Calculated properties

formula  symmetry  method  result
Mg$_4$TeSe$_2$S  P$\bar{4}$m2  r2SCAN+rVV10  average second-order on-site IFC of Mg atoms 96 N/m; average second-order on-site IFC of Te atoms 107 N/m; average second-order on-site IFC of Se atoms 110 N/m; average second-order on-site IFC of S atoms 114 N/m
Ti$_6$C$_5$  C2/m  r2SCAN  average second-order on-site IFC of Ti atoms 278 N/m; average second-order on-site IFC of C atoms 250 N/m
K2AuAsS4  P21/m  r2SCAN+rVV10  average second-order on-site IFC of K atoms 26 N/m; average second-order on-site IFC of Au atoms 129 N/m; average second-order on-site IFC of As atoms 324 N/m; average second-order on-site IFC of S atoms 135 N/m
LaMg2Ni  Cmcm  r2SCAN  average second-order on-site IFC of La atoms 67 N/m; average second-order on-site IFC of Mg atoms 69 N/m; average second-order on-site IFC of Ni atoms 44 N/m